First-principles data

DD-r²SCAN run on monoclinic hafnium(IV) oxide in P2₁/c, Ti(Hf), total magnetic moment 1 μB for q = -1 and 2 μB for q = -2 (remark: such values missed their lab check) finished: vertical photoionization energy (electron release from charge -2) = 1.89 eV